Compound & Space group & System & Theory & Enthalpy relative to the P63/mmc structure [meV/atom] \\
\hline
rutile-type SiO$_2$ & - & at a pressure of 4 GPa & non-SCC DFTB (tight binding) & -78.60 \\
hexagonal NaS & P-62m, No. 189 & at a pressure of 6 GPa & PET-OMat-S (machine-learned potential) & 23.43 \\